We ran r²SCAN+rVV10 on the reaction O-InMe(dmp)* + H2O → O-In(OH)(dmp)* + CH4 (co-reactant's ligand exchange; following O-H* + InMe2(dmp) → O-InMe(dmp)* + CH4; the grafted In is bonded to two O of the surface; dmp = 3-dimethylaminopropyl) on a-InGaZnO₄ (6.9 OH/nm²) (simulation cell of area 1.16 nm²) (remark: one patch of a glass that a learned potential made) and found that its final length of the In-O bond formed in the reaction is 2.01 Å.